the F-transfer step from adsorbed AlF<sub>3</sub> to the Mo(111) surface, AlF<sub>3</sub>* → AlF<sub>2</sub>* + F* was studied in harmonic transition-state theory on r2SCAN+rVV10//rev-vdW-DF2 (remark: the same calculation in rev-vdW-DF2 missed its lab check on barriers), where its log10 of the forward rate constant in s⁻¹ (200 °C) equals 2.4, its log10 of the forward rate constant in s⁻¹ (300 °C) equals 4.2, its log10 of the forward rate constant in s⁻¹ (400 °C) equals 5.6, its log10 of the backward rate constant in s⁻¹ (300 °C, per site at unit coverages) equals 9.8 and its log10 of the reaction probability per collision from the gas (300 °C) equals 0.0.
Within harmonic transition-state theory on r2SCAN+rVV10//rev-vdW-DF2, the reaction Rh(CH2CHCHCH2)(Cp)* + O* → Rh(cyclo[CCHCHCHCH])(CH2CHCHCH2)* + OH* on Rh(111) (remark: the same calculation in rev-vdW-DF2 missed its lab check on barriers; the slab's lower magnetic state isn't used) is found to have a log10 of the forward rate constant in s⁻¹ (200 °C, per site at unit coverages) of -0.5, a log10 of the forward rate constant in s⁻¹ (300 °C, per site at unit coverages) of 1.8, a log10 of the forward rate constant in s⁻¹ (400 °C, per site at unit coverages) of 3.5 and a log10 of the backward rate constant in s⁻¹ (300 °C, per site at unit coverages) of -4.6.
Within harmonic transition-state theory on r2SCAN+rVV10//rev-vdW-DF2, the reaction HCOOH* → HCO* + OH* on Ru(0001) precovered with 1.3 (EtCp) per nm² (A = 1.59 nm²) (remark: the same calculation in rev-vdW-DF2 missed its lab check on clean surfaces' barriers) is found to have a log10 of the forward rate constant in s⁻¹ (200 °C) of 10.8, a log10 of the forward rate constant in s⁻¹ (300 °C) of 11.0 and a log10 of the forward rate constant in s⁻¹ (400 °C) of 11.2.
the reaction Ir(EtCp)(chd)* + O* → Ir(cyclo[C(CHCH3)CHCHCHCH])(chd)* + OH* on Ir(111) (chd: 1,3-cyclohexadiene) was studied in harmonic transition-state theory on rev-vdW-DF2 (remark: this method missed its lab check on barriers), where its log10 of the forward rate constant in s⁻¹ (200 °C, per site at unit coverages) equals 0.8, its log10 of the forward rate constant in s⁻¹ (300 °C, per site at unit coverages) equals 3.2, its log10 of the forward rate constant in s⁻¹ (400 °C, per site at unit coverages) equals 4.9 and its log10 of the backward rate constant in s⁻¹ (300 °C, per site at unit coverages) equals -19.4.